First-principles data

With r²SCAN+rVV10, we obtain for C10H10N4S (P-1) a S 3p PDOS per atom integrated over occupied states of 4.4 and a band center ε_3p − E_VBM of occupied S states of -1.65 eV.

Calculations on MnZrTe4 (No. 10) with r²SCAN+rVV10 yield a Mn 3d PDOS per atom integrated over occupied states of 5.5, a normalized first moment of the occupied Mn 3d projected density of states about EF of -3.41 eV, a Zr 4d PDOS per atom integrated over occupied states of 2.9, a Te 5s PDOS per atom integrated over occupied states of 1.9, a normalized first moment of the occupied Te 5s projected density of states about EF of -11.05 eV and a Te 5p PDOS per atom integrated over occupied states of 4.4.

Calculations on La2Zn4Al3Si (P-4m2) with r²SCAN yield a ΔEf of -0.4 eV atom⁻¹.

Calculations on C6H6O2S (No. 14) with HSE yield a calculated smallest valence-to-conduction band separation at the same k-point of 3.10 eV and a calculated electronic band gap Eg with SOC included of 3.06 eV.